formula	symmetry	system	theory	remark	surface energy γ [J m-2]
ScRh4Ga3	R-3m, No. 166	(10-10) slab, thickness t = 6.2 Å	optB88-vdW	doubtful: it includes the strain energy of another functional's geometry	1.80
FeAs4	C2/m, No. 12	(0 0 1) slab, thickness t = 13.9 Å	HSE06	doubtful: it includes the strain energy of another functional's geometry	1.65
HfZrAg	P4/mmm, No. 123	(1 1 0) slab, thickness t = 9.0 Å	r2SCAN+SOC	-	1.94
MgHfZrAg	P4mm, No. 99	(1 1 0) slab, thickness t = 11.1 Å	r2SCAN	-	1.63
CuSn2	Pnma, No. 62	(1 0 0) slab, thickness t = 8.0 Å	SG4	doubtful: it includes the strain energy of another functional's geometry	0.77
CuAlSe2	P42/m, No. 84	(1 0 1) slab, thickness t = 4.2 Å	HSE12	doubtful: it includes the strain energy of another functional's geometry	0.39
MnFe2Pt	I4/mmm, No. 139	(1 0 0) slab, thickness t = 3.6 Å	PBEsol	not the ground state	2.27
RaSr2S3	P-3m1, No. 164	(10-10) slab, thickness t = 11.3 Å	r2SCAN+SOC	doubtful: it includes the strain energy of another functional's geometry	1.13
Mg3V2O8	R-3m, No. 166	(0001) slab, thickness t = 9.1 Å	LDA+U	doubtful: it includes the strain energy of another functional's geometry	1.78
Nb2W2Mo	Fmm2, No. 42	(1 1 0) slab, thickness t = 5.2 Å	AM05	doubtful: it includes the strain energy of another functional's geometry	3.39
Cu2Ru3O8	C2/m, No. 12	(1 0 0) slab, thickness t = 4.7 Å	MACE-MPA-0 (machine-learned potential)	-	0.38
Ti10Sn7	P-31m, No. 162	(11-20) slab, thickness t = 8.1 Å	HISS	doubtful: it includes the strain energy of another functional's geometry	1.73
Pb4SnS4Se	Cm, No. 8	(0 1 0) slab, thickness t = 6.3 Å	HSE06	-	0.40
Sr2Ti2Bi2OF2	I4/mmm, No. 139	(1 0 0) slab, thickness t = 6.1 Å	PBEsol	-	0.94
NiTi	P21/m	(100) surface, 5.6 Å film	PET-MAD-S 1.6 (machine-learned potential)	-	2.41
Au3Ag2In2	C2/m, No. 12	(0 0 1) slab, thickness t = 13.2 Å	PET-MAD-S 1.6 (machine-learned potential)	-	0.81